Computed values

| crystal | symmetry | case | method | remark | result |
|---|---|---|---|---|---|
| Pb5Se6 (lead selenide) | C2/m | - | BLYP | - | density of states N(E) averaged over approximately E_F ± 0.4 eV 0.606 states/eV per atom |
| C18H10Cl2O2S2 | P-1 | - | PET-MAD-S 1.6+D3(BJ) (machine-learned potential) | without LO-TO splitting | ω_max(Γ) 3199 cm⁻¹ |
| Cu3Pd3C2 (copper palladium carbide) | R32 | - | PET-OMat-S (machine-learned potential) | - | lowest optical-branch frequency at the BZ center (negative for an imaginary mode) 72.65 cm⁻¹ |
| intermetallic Sr2Ni6Sn | C2/m | - | HSE03 | - | volume per atom 16.8 Å³/atom |
| W4Nb2C3N3 | P3m1 | - | HSE06 hybrid DFT | - | elastic modulus C33 889.5 GPa; elastic modulus C44 235.8 GPa; Voigt-Reuss-Hill Poisson ratio ν_VRH 0.230; aggregate compressional wave velocity V_P 7.396 km s⁻¹; polycrystalline shear wave velocity 4.382 km s⁻¹; θ_D from the mean sound velocity 661.0 K |
| Sc2PAlO6 | R3 | in the Sc2VAlO6 lattice | HSE06 hybrid DFT | - | theoretical minimum direct energy gap 4.118 eV |
| La3Cu3Sb4 (lanthanum copper antimonide) | I-43d | external pressure of 6 GPa | DFT (PBEsol) | - | threshold energy for strong absorption (10 per micrometer) 1.124 eV; R at 589 nm 53.75 %; optical constant n at 589 nm 4.624; imaginary refractive index (589 nm) 2.892; optical constant n at 193 nm 1.219; imaginary refractive index (193 nm) 2.410 |
| TaSe2 | P-6m2 | +4.5% biaxial strain in the (0001) plane, other dimensions held | r²SCAN+rVV10 | - | density of states N(E) averaged over approximately E_F ± 0.4 eV 0.697 states/eV per atom |